First-principles data

r2SCAN meta-GGA predicts that VMoB$_3$ in Cmcm has an electronic DOS at the Fermi energy of 0.38 per eV per atom. r²SCAN+U+rVV10 predicts that CsVSbI$_6$ in P312 has a largest local spin moment inside an integration sphere of 2.68 μB. r2SCAN meta-GGA gives Y2NiIr in Amm2 an energy width ΔE of the hyperbolic window of 0.00 eV and a ⟨ε$_2$^inter⟩ (800–2500 nm) of 28. r2SCAN meta-GGA gives RuPt$_5$ in P4/mmm a ⟨ε$_2$^inter⟩ (800–2500 nm) of 91. r2SCAN meta-GGA predicts that tetragonal barium strontium rhodium nitride (BaSrRh2N2) in P-4m2, #115 has a reflectance at 450 nm of 45 %, a reflectance at 550 nm of 33 %, a reflectance at 633 nm of 47 % and a reflectance at 650 nm of 49 %. r2SCAN meta-GGA predicts that Rb$_3$Tl$_2$O$_4$ in C2/c has an avg. Bader charge (Rb) of 0.82 e, an avg. Bader charge (Tl) of 1.13 e and an avg. Bader charge (O) of -1.18 e. r²SCAN+U predicts that monoclinic Ga3UI7 in Cm, no. 8 has a magnitude of m$_s$(U) with SOC of 1.99 μB and a net spin magnetic moment including spin–orbit interaction of 1.92 μB per formula unit. r2SCAN meta-GGA predicts that Mo$_2$Zn$_9$Ga$_3$ in P$\bar{3}$m1 has a real dielectric function ε$_1$(633 nm) of 11 and a dielectric loss factor ε″ at 633 nm wavelength of 11. HSE06 hybrid DFT gives KCu(SO$_4$)$_2$ in C2/m a calculated VBM–CBM gap of 1.8 eV. r²SCAN+rVV10 gives PtRhS$_4$ in C2/m a maximum ρλ over the transport axes of 38.4 ×10⁻¹⁶ Ω m². r²SCAN+rVV10 predicts that C$_{12}$H$_{14}$I$_2$N$_2$O$_8$ in P$\bar{1}$ has an EFG tensor eigenvalue V$_{zz}$ for N of -2.16 ×10²¹ V/m², a N quadrupolar asymmetry parameter η$_Q$ of 0.21, a magnitude of the N quadrupole coupling constant of 1.07 MHz, a highest N NQR frequency of 0.857 MHz, an EFG tensor eigenvalue V$_{zz}$ for I of 0.85 ×10²¹ V/m² and an I quadrupolar asymmetry parameter η$_Q$ of 0.88. HSE06 hybrid DFT gives CrMoS4 in P-6m2 a calculated VBM–CBM gap of 0.1 eV. HSE06 hybrid DFT gives Sr3Co2TiO9 in C2 a calculated VBM–CBM gap of 0.0 eV. r2SCAN meta-GGA gives NbCu$_2$Zn in P4/mmm a distance between the nearest copper and zinc atoms of 2.54 Å and a nearest-neighbour spacing d(Nb–Nb) of 2.74 Å. r2SCAN meta-GGA gives LaAu in Pnma a maximum ρλ over the transport axes of 29.1 ×10⁻¹⁶ Ω m². r²SCAN+rVV10 gives Au$_3$Bi$_4$ in C2/m an interband ε$_2$ at 0.5 eV of 131, an interband ε$_2$ at 0.75 eV of 85, an interband ε$_2$ at 1 eV of 64, an interband ε$_2$ at 1.25 eV of 48, an interband ε$_2$ at 1.5 eV of 34 and an interband ε$_2$ at 2 eV of 23. r2SCAN meta-GGA gives La3CuAg in Cmcm (remark: metallic, and in good metals electrons carry most of the heat) a Pugh's ratio B/G of 2.13, a longitudinal sound velocity of 3.13 km s⁻¹, a shear wave velocity of 1.68 km s⁻¹, a mean sound velocity v$_m$ of 1.88 km s⁻¹, a Debye temperature (Θ$_D$) of 183 K and a minimum lattice thermal conductivity κ$_{min}$ of 0.39 W m-1 K-1. r2SCAN meta-GGA predicts that FePt3 in C2/m has a calculated band gap with SOC of 0.00 eV. r²SCAN+rVV10 predicts that BaCa$_2$ZnSe$_4$ in Cmcm has an electron DOS effective mass of 0.48 mₑ, a conduction band effective density of states N$_c$ at room temperature of 8.4e+18 per cm³, an energy difference between the first and second conduction bands of 0.19 eV, a hole effective mass m$_h$* of 0.76 mₑ, a valence-band density-of-states effective mass of 0.96 mₑ and an effective density of states in the valence band at room temperature of 2.4e+19 per cm³. r2SCAN meta-GGA gives CsHgF$_6$ in C2/m a ΔE$_f$ of -1.4 eV/atom. r2SCAN meta-GGA gives CaMgBe$_2$H$_8$ in P$\bar{3}$ an effective mass of conduction electrons within the a–b plane of 0.72 mₑ and an effective electron mass in the c direction of 2.0 mₑ. r²SCAN+U gives Ba$_2$CoRhO$_6$ in I4/mmm a colour parameter L* of 60, an a* (CIELAB colour) of 9, a yellowness (b*) of 21 and a chroma (C*$_{ab}$) of 23. r2SCAN meta-GGA gives AlRh2O6 in P42/mnm an avg. Bader charge (Al) of 2.59 e, an avg. Bader charge (Rh) of 1.78 e and an avg. Bader charge (O) of -1.03 e. r2SCAN meta-GGA predicts that BaTbPuO$_6$ in P$\bar{3}$1c has an effective mass of electrons of 18.00 mₑ.